Crystal, Symmetry, System, Method, Remark, Heat of formation [eV/atom]
orthorhombic Hf4Fe4Cu2Rh2AlIn3, #42, -, r2SCAN meta-GGA, not the ground state, -0.28
trigonal Ti3VAl2N2, #164, "P-3m1 ordering, 0% unlike pairs", DFT (PBEsol), -, -1.17